We ran r2SCAN meta-GGA on FeB (No. 141) and found that its E_f is -0.26 eV atom⁻¹. When FeB (orthorhombic, Pnma) is measured, the formation enthalpy is -71.2 kJ/mol.

We ran r2SCAN meta-GGA on Ta3GeC2 (No. 194) and found that its E_f is -0.55 eV atom⁻¹.

We ran r2SCAN meta-GGA on DyNi2Si (No. 62) and found that its E_f is -0.74 eV atom⁻¹.

We ran r2SCAN meta-GGA on Na2AlSi3ON5 (No. 144) and found that its E_f is -1.49 eV atom⁻¹.

We ran r²SCAN+U on Na2FeAlO4 (No. 76) and found that its E_f is -2.32 eV atom⁻¹.

When PdHf3O8 (P2) is calculated with DFT (PBEsol), the E_f is -2.70 eV atom⁻¹.

When A15 Cr3Si (non-spin-polarized) is calculated with r2SCAN meta-GGA, the E_f is -0.15 eV atom⁻¹. Measurements on Cr3Si (Pm-3n) find a formation enthalpy of -30 kcal/mol (298 K).

We ran r2SCAN meta-GGA on Ga2Ti7O6 (No. 12) and found that its E_f is -2.35 eV atom⁻¹.

We ran r2SCAN meta-GGA on L12 VCo3 and found that its E_f is -0.04 eV atom⁻¹.

We ran r2SCAN meta-GGA on Ta2NiRu (No. 225) and found that its E_f is -0.17 eV atom⁻¹.

When AlTaO4 (No. 13) is calculated with r2SCAN meta-GGA, the E_f is -3.20 eV atom⁻¹.

When CoNi (No. 57) is calculated with r2SCAN meta-GGA, the E_f is 0.00 eV atom⁻¹.

We ran r2SCAN meta-GGA on TiTaRe2 (No. 225) and found that its E_f is -0.51 eV atom⁻¹.

When Ti4Pt3Be5 (No. 38) is calculated with r2SCAN meta-GGA, the E_f is -0.65 eV atom⁻¹.

We ran r²SCAN+U on 2H-CuGaO2 (P63/mmc) and found that its E_f is -1.60 eV atom⁻¹.

We ran r²SCAN+rVV10 on ordered Hg0.875Cd0.125Ga2O4 (No. 215) and found that its E_f is -1.66 eV atom⁻¹.